| crystal | space group | theory | remark | result |
|---|---|---|---|---|
| Ti3GeO8 | Cmmm | PBE | - | calculated smallest direct gap 1.498 eV |
| PdCo2Si3 | P4mm | SevenNet-l3i5 (machine-learned potential) | doubtful: it relaxed to a cell whose proportions differ from the given one's by over 8% | lowest optical phonon frequency at Γ (imaginary shown as negative) 65.44 1/cm |